rhombohedral MgZn₆Te₇ [R3m], neutral V_Zn defect (site 6 of 6), 42-atom supercell / HSE06 (remark: doubtful) / calculated width of the largest electronic gap close to E_F: 1.785 eV
trigonal Mg₂ZrPt₃ [P3̄m1], neutral V_Pt defect (next to 5 Mg and 3 Zr), 36-atom supercell / r²SCAN / mean radial displacement of the defect's first coordination shell (positive outward): -0.038 angstrom / maximum atomic displacement in the host lattice: 0.074 angstrom
PdO2F2 [P-1], neutral F vacancy (site 2 of 2), 30-atom cell, from the pure elements / LDA (remark: doubtful: it includes the strain energy of another functional's geometry) / defect formation enthalpy ΔH_f: 3.3 eV
orthorhombic ordered Cd₀.₇₅Mg₀.₁₂₅Zn₀.₁₂₅S₀.₇₅Se₀.₂₅ [Fmm2] / PET-OMAD-S (machine-learned potential) / formation energy per atom: -0.7 eV/atom
tetragonal Pt₂Si (diplatinum silicide) [I4/mmm], Pb_Si defect, 1/8 substitution / r²SCAN / substitution energy E_sub: 3.1 eV
tetragonal Cs₄O₅At [I4], neutral Oᵢ defect, 30-atom supercell / HSE06 (remark: doubtful: the average over energy may be far from the value at the Fermi level itself, and can even change the other way) / density of states N(E) averaged over approximately E_F ± 0.4 eV: 0.233 states/eV per atom
HfNbSn₂S₈, neutral Hf_Sn defect (site 1 of 2) in a sheet, 36-atom supercell / SOGGA / work function φ: 5.6 eV
trigonal Sr₂Ni₃ (101̄0) [P3̄m1], 7.0-Å-thick slab / PET-OMat-S (machine-learned potential) / surface energy γ: 1.0 J/m^2
cubic Co₇ReFe₈ [Fd3̄m], distant dopant pair / WC / density of states N(E) averaged over approximately E_F ± 0.4 eV: 1.055 states/eV per atom / degree of spin polarisation around E_F: -40.57 % / M_tot per cell: 66.34 μ_B / highest spin magnetic moment among all atomic sites: 2.814 μ_B
tetragonal Pt₄Cu₃ [I4/mmm] / r²SCAN / length of lattice vector a: 2.746 angstrom / c lattice constant: 25.42 angstrom / mass per unit volume: 16.82 g/cm³ / average nearest-neighbor distance: 2.589 angstrom / shortest interatomic contact: 2.480 angstrom
Y2NiGe6 [Pm], La substituting for Y (10-fold site), 1 in 8 / HSE06 / substitution energy E_sub: 0.1 eV
ilmenite-type zinc metatitanate [R3̄], As_Zn defect, 1/8 substitution / PBEsol / M_tot per cell: 0.975 μ_B / highest spin magnetic moment among all atomic sites: 0.202 μ_B
Cd2Hg8Se3STe6 [Pm] / Stillinger-Weber (force field) / volume: 31 Å³/atom
Mg4ZnSSe4 [P1] / PBEsol / longitudinal wave speed c_L in a polycrystal: 4.710 km s⁻¹ / aggregate shear-wave velocity V_S: 2.254 km s⁻¹ / Debye temperature (elastic): 259.4 K
Y3NiIn5 [P-62m], (10-10) surface, 19.1 Å film / r²SCAN / density of states N(E) averaged over approximately E_F ± 0.2 eV: 0.446 states/eV per atom
tetragonal NbSi₇C₈ [P4̄m2], neutral V_Nb defect, 64-atom supercell / r²SCAN-L / density of states N(E) averaged over approximately E_F ± 0.4 eV: 0.132 states/eV per atom
monoclinic Ti₃MnO₈ [Cm] / PBEsol / K_0: 195 GPa
orthorhombic W₂Mo (001) [Cmcm], 11.1-Å-thick slab / LDA (remark: doubtful) / density of states N(E) averaged over approximately E_F ± 0.2 eV: 0.724 states/eV per atom
LaYO3 [R-3] / HSE06 / calculated E_gap: 5.5 eV
triclinic Sn₃Si₄C₃ [P1], neutral V_C defect (site 3 of 3), 30-atom supercell / HSE12s / density of states N(E) averaged over approximately E_F ± 0.4 eV: 0.215 states/eV per atom
InGa3TeSe3 [P1], As substituting for Se (site 6 of 6), 1 in 12 / LDA (remark: doubtful) / M_tot per cell: 0.002 μ_B / highest spin magnetic moment among all atomic sites: 0.000 μ_B
orthorhombic TlPbBr₃ [Cmcm], Se_Br defect (2-fold site), 1/18 substitution / r²SCAN+rVV10 / M_tot per cell: 1 μ_B / highest spin magnetic moment among all atomic sites: 0.752 μ_B
monoclinic Au₃Sb₂ [P2₁/c] / MVS / density of states N(E) averaged over approximately E_F ± 0.4 eV: 0.334 states/eV per atom
orthorhombic WCrB (100) [Pnma], 8.8-Å-thick slab / HSE06 / work function φ: 4.9 eV